First-principles data

lanthanum yttrium oxide (La4Y2O9) (R3), (0001) plane strained biaxially by -0.5% by MACE-MPA-0 (machine-learned potential) -> lowest zone-center optical phonon frequency (negative if imaginary) 80.72 cm^-1
wurtzite mercuric telluride (P6_3mc) by PBE+D3(BJ) -> lowest zone-center optical phonon frequency (negative if imaginary) 14.95 cm^-1
BaCu2S2 (I4/mmm), +2% uniaxial strain along [100], other dimensions held by PET-MAD-S 1.6 (machine-learned potential) -> lowest zone-center optical phonon frequency (negative if imaginary) 65.64 cm^-1
cubic SrTiO3 (Pm-3m) by PBEsol -> lowest zone-center optical phonon frequency (negative if imaginary) -79.48 cm^-1, mean electronic dielectric constant ε∞ 6.322, long-wavelength index of refraction (isotropic average) 2.514, optical anisotropy Δn (ne − no) 0.000; vs expt.: electronic permittivity 6.1 (refractive index squared), refractive index 2.38 (cubic perovskite, at 633 nm, 298 K); SrTiO3 (phase not stated): size of the birefringence 0.001 (single crystal, 99% 18O-substituted, ferroelectric, approximate low-temperature maximum, zero field, rotating analyzer)
MgZnO2 (P3m1) by PBEsol -> lowest zone-center optical phonon frequency (negative if imaginary) 131.1 cm^-1, mean electronic dielectric constant ε∞ 3.804
Na2Ca6BiSbO12 (R-3) by SevenNet-l3i5 (machine-learned potential) -> lowest zone-center optical phonon frequency (negative if imaginary) 102.7 cm^-1
LiInS2 (lithium indium sulfide) (P3m1) by PET-MAD-S 1.6 (machine-learned potential) -> lowest zone-center optical phonon frequency (negative if imaginary) 62.79 cm^-1
PbSiO4 (I-4) by PET-MAD-S 1.6 (machine-learned potential) -> lowest zone-center optical phonon frequency (negative if imaginary) 119.4 cm^-1